GaN (space group P6_3mc) doped with 9.2×10²⁰ cm⁻³ of Cd replacing 2.08% of the Ga atoms, periodic array of neutral dopants, at the undoped r2SCAN lattice, no spin-orbit coupling | r²SCAN (remark: not checked against measurements) | projection of the CBM state onto Cd 1.1 % | CBM exchange splitting ΔE<sub>ex</sub> (minority − majority) 0.009 eV